DFT-HSE06 predicts that Sb substituting for Sn (next to 1 Pt and 1 Sn) in Sr3PtSn3 (P-1) (1 in 12) has an energy of substitution of -0.7 eV.
r2SCAN+D3(BJ) gives Pd_Al in Al1 O4 W1 (C2/m) (1-in-8 replacement) an energy of substitution of 7.8 eV.
DFT (LDA) predicts that S_Te in Bi1 In4 Te2 (I41/amd) (1-in-8 replacement) has an energy of substitution of -0.4 eV.
DFT-HSE06 gives Sb_Ge in chalcopyrite CdGeAs2 (1-in-10 replacement) an energy of substitution of 1.1 eV.
DFT (LDA) predicts that La_Ba in Ba2 In1 O6 W1 (Fm-3m) (1-in-8 replacement) (remark: doubtful: it includes the strain energy of another functional's geometry) has an energy of substitution of 0.6 eV.
HSE06+D3(BJ) gives Fe_Ga (site 1 of 4) in Ga4 In4 S1 Se7 (Cm) (1-in-8 replacement) an energy of substitution of 1.1 eV.
DFT-PBEsol predicts that Zn_Pt in Pd1 Pt2 Ti2 (P4/mbm) (1-in-12 replacement) has an energy of substitution of 1.3 eV.
PET-OMat-S (machine-learned potential) predicts that Ru_V in C1 V2 (P-3m1) (1-in-18 replacement) has an energy of substitution of 1.1 eV.